Simulation summary

| formula | space group | method | plasma frequency [eV] | rms Fermi velocity [×10⁵ m/s] | resistivity times mean free path [×10⁻¹⁶ Ω m²] | lowest plasma frequency [eV] | highest plasma frequency [eV] | resistivity times mean free path along best axis [×10⁻¹⁶ Ω m²] |
|---|---|---|---|---|---|---|---|---|
| Sr2Mg17 | P6_3/mmc | r²SCAN | 3.56 | 5.28 | 22.3 | 3.47 | 3.74 | 20.5 |